SevenNet-0 (machine-learned potential) run on CuAu-ordered Ga2PAs, -2% biaxial strain in the (001) plane (remark: without LO-TO splitting) finished: highest optical phonon frequency at Γ = 326 cm-1
GGA-PBE run on Ga2CdO4 (Fd-3m, #227), on the lattice of CdIn2O4 finished: ⟨dNN⟩ = 2.190 Å, average nearest-neighbor distance at the 6-coordinate Ga site = 2.165 Å
revPBE+D3 run on Zn2MgSeTe2 (P3m1, #156) finished: hole effective mass (harmonic mean over directions) = 0.282 m₀, arithmetic mean of the Voigt and Reuss shear moduli = 14.88 GPa, Hill Young's modulus EH = 40.30 GPa, C11 = 70.84 GPa, C12 = 34.57 GPa
GGA-PBE run on Co7Hf4Ge6 (Im-3m, #229), +0.75% biaxial strain in the (110) plane finished: volume per atom = 14.3 Å^3/atom
LDA (VWN) run on ZrTi2S6 (P-3m1, #164), on the lattice of Hf2ZrS6 finished: calculated minimum direct band gap = 0.293 eV
GGA-PBE run on InBN2 (P3m1) finished: volume per atom = 10.7 Å^3/atom
r²SCAN run on SrHfO2 (R3m) (remark: doubtful) finished: me* = 0.91 m₀
rev-vdW-DF2 run on MnS2 (Pnnm, #58) (remark: not the ground state) finished: ρ_calc = 4.746 g cm⁻³, ⟨dNN⟩ = 2.233 Å, length of lattice vector a = 4.673 Å, cell length b = 5.534 Å, c lattice constant = 3.222 Å, smallest separation between any manganese atom and another atom = 2.233 Å; vs measured: MnS2 (cubic, Pa-3): density 3.463 g/cm³
GGA-PBE run on MoSe2, two-dimensional structure finished: electron affinity χ = 3.87 eV
GGA-PBE run on NbVSe4 (Cmmm, #65), -1% biaxial strain in the (001) plane finished: magnetic moment per atom = 0.12 μB per atom
GGA-PBEsol run on Ag5FCl4 (I4/mmm), +2% biaxial strain in the (100) plane (remark: doubtful: the gap is so narrow that the bands may be crossed or inverted) finished: calculated VBM–CBM gap = 0.10 eV
SCAN run on Ge4OS3 (Pm, #6), -2.4% uniaxial strain along [010] finished: calculated minimum direct band gap = 1.651 eV